Calculated properties

formula  symmetry  functional  result
KAlAsH  P3m1  r2SCAN  theoretical density 2.75 g/cm³; energy above the convex hull of competing phases -58 meV atom⁻¹; energy of cohesion 3.01 eV per atom
K2TeI2Cl4  Pnnm  HSE06  calculated min. direct gap 2.49 eV
CsInI3  Pm-3m  r2SCAN+rVV10  smallest principal plasma frequency ħω_p 2.90 eV; fraction of incident solar radiation absorbed by a flat surface 71 %
RhHgCd  P4/mmm  r2SCAN  formation energy per atom -0.13 eV per atom
Li4SrP2  R-3m  G₀W₀@r2SCAN (with r2SCAN's spin-orbit coupling added)  smallest direct bandgap in single-shot GW (G₀W₀) with spin–orbit effects 2.92 eV; calculated G0W0+SOC direct–fundamental gap difference 0.83 eV
ThCr2Si2-type BaRu2As2  -  PBEsol  300 K nanowire resistivity for a square cross section 8 nm on a side 53.5 micro-ohm cm
Ba2LaSbO6  C2/m  HSE06  calculated min. direct gap 5.83 eV
sodium hydrogen sulfide (NaSH)  P4mm  HSE06  calculated min. direct gap 3.83 eV
Pd4Be3  P4/mmm  PBEsol  phonon-limited electrical resistivity at 300 K in the lowest-resistivity direction 4.99 micro-ohm cm; ratio of the resistivity along the least conductive direction to that along the most conductive 1.03; Ziman resistivity ρe-ph at T = 77 K 0.67 micro-ohm cm; phonon-limited (1/ρ)(dρ/dT) at T = 300 K 0.40 % per K; Drude transport lifetime τtr at T = 300 K 23.7 fs; Drude plasma frequency ωp from PBEsol 6.38 eV
BaPb3Se4  Pm-3m  HSE06  calculated band-gap energy 1.01 eV
Li3Co5O10  C2/m  r2SCAN+U  theoretical density 4.90 g/cm³; energy above the convex hull of competing phases 38 meV atom⁻¹
lead(IV) sulfide (PbS2)  I4/mcm  r2SCAN  formation energy per atom -0.40 eV per atom